DFT results

Calculations on Cs3SmP2S8 (space group P21/c) with r²SCAN+rVV10 yield an elastic constant (C11) of 44.8 GPa, an elastic constant (C12) of 8.4 GPa, an elastic constant (C13) of 12.4 GPa, an elastic constant (C22) of 51.7 GPa, an elastic constant (C23) of 10.7 GPa and an elastic constant (C33) of 36.1 GPa.

Calculations on Pd6AuIn2 (space group C2/m) with r²SCAN (remark: elastically unstable) yield an elastic constant (C46) of 42.3 GPa.

Calculations on MnFe$_2$(PO$_4$)$_3$ (space group C2/c, No. 15) with r²SCAN+U yield an elastic constant (C44) of 58.5 GPa, an elastic constant (C55) of 39.0 GPa, an elastic constant (C66) of 47.0 GPa, an elastic constant (C15) of -11.8 GPa, an elastic constant (C25) of 12.3 GPa and an elastic constant (C35) of 19.3 GPa.

Calculations on Cr5Se8 (space group C2/m) with r²SCAN yield an elastic constant (C46) of 5.6 GPa.

With r²SCAN, we obtain for EuAgSeF (space group P4/nmm, No. 129) an elastic constant (C11) of 108 GPa, an elastic constant (C12) of 40.8 GPa, an elastic constant (C13) of 46.8 GPa, an elastic constant (C33) of 77.6 GPa, an elastic constant (C44) of 29.9 GPa and an elastic constant (C66) of 29.7 GPa.

With r²SCAN+rVV10, we obtain for AgCuHgSnTe$_4$ (space group I-4, No. 82) an elastic constant (C11) of 62.0 GPa, an elastic constant (C12) of 41.6 GPa, an elastic constant (C13) of 41.8 GPa, an elastic constant (C33) of 59.0 GPa, an elastic constant (C44) of 23.3 GPa and an elastic constant (C66) of 22.2 GPa.

With r²SCAN, we obtain for Ta$_6$MnRu (space group I4/mmm, No. 139) an elastic constant (C11) of 366 GPa, an elastic constant (C12) of 183 GPa, an elastic constant (C13) of 166 GPa, an elastic constant (C33) of 324 GPa, an elastic constant (C44) of 107 GPa and an elastic constant (C66) of 89.9 GPa.

Calculations on MoIn$_4$ (space group Im-3m, No. 229) with r²SCAN yield an elastic constant (C11) of 137 GPa, an elastic constant (C12) of 48.0 GPa and an elastic constant (C44) of 58.9 GPa.

With r²SCAN, we obtain for Y$_3$PO$_3$ (space group C2/m, No. 12) an elastic constant (C46) of 7.4 GPa.

Calculations on Y3RuIr2In2Sn (space group Amm2) with r²SCAN yield an elastic constant (C11) of 132 GPa, an elastic constant (C12) of 103 GPa, an elastic constant (C13) of 102 GPa, an elastic constant (C22) of 162 GPa, an elastic constant (C23) of 100 GPa and an elastic constant (C33) of 163 GPa.

With r²SCAN, we obtain for Ca$_3$PtAl$_3$Si$_2$ (space group P-62m, No. 189) an elastic constant (C11) of 137 GPa, an elastic constant (C12) of 38.4 GPa, an elastic constant (C13) of 51.8 GPa, an elastic constant (C33) of 160 GPa and an elastic constant (C44) of 75.4 GPa.

With r²SCAN, we obtain for Ni4Si (space group I4/m) an elastic constant (C11) of 322 GPa, an elastic constant (C12) of 195 GPa, an elastic constant (C13) of 203 GPa, an elastic constant (C33) of 296 GPa, an elastic constant (C44) of 110 GPa and an elastic constant (C66) of 94.9 GPa.

With r²SCAN, we obtain for Ba$_7$In$_4$ (space group P-6m2, No. 187) an elastic constant (C11) of 24.9 GPa, an elastic constant (C12) of 20.8 GPa, an elastic constant (C13) of 9.1 GPa, an elastic constant (C33) of 40.2 GPa and an elastic constant (C44) of 10.1 GPa.

With r²SCAN, we obtain for AlSnSbO$_6$ (space group P-31c, No. 163) an elastic constant (C11) of 393 GPa, an elastic constant (C12) of 149 GPa, an elastic constant (C13) of 141 GPa, an elastic constant (C33) of 297 GPa, an elastic constant (C44) of 139 GPa and an elastic constant (C15) of 9.4 GPa.

With r²SCAN+U, we obtain for sodium iron carbonophosphate (Na$_3$Fe(CO$_3$)(PO$_4$)) (space group P2$_1$/m, No. 11) an elastic constant (C11) of 107 GPa, an elastic constant (C12) of 28.1 GPa, an elastic constant (C13) of 49.0 GPa, an elastic constant (C22) of 140 GPa, an elastic constant (C23) of 57.9 GPa and an elastic constant (C33) of 154 GPa.

Calculations on YScPdGa (space group Amm2) with r²SCAN yield an elastic constant (C11) of 133 GPa, an elastic constant (C12) of 70.2 GPa, an elastic constant (C13) of 60.8 GPa, an elastic constant (C22) of 108 GPa, an elastic constant (C23) of 48.5 GPa and an elastic constant (C33) of 143 GPa.